Calculated properties

crystal, system, theory, Bader charge of O (ground state) [e], "Bader charge of O (with the core hole, counting its charge) [e]"
Ru(0001) with one hcp-bound O atom per four top-layer Ru atoms (2×2 periodicity), "surface O atom (bonded to 3 Ru, and to Ta of the adsorbate; 0.1 Å above the adsorbate-free surface's top heavy atom) beside intact adsorbed TaCl5, coverage 0.99 per nm²", r²SCAN on r²SCAN+rVV10 geometries, -1.03, -0.73